Calculated properties

crystal & functional & remark & reaction energy (each species adsorbed separately) [eV] \\
\hline
elementary step CHCHCHCHCHCH* + O* → CHCHCHCHCCH* + OH* on W(110) & optB88-vdW//rev-vdW-DF2 & not checked against measurements & 0.37 \\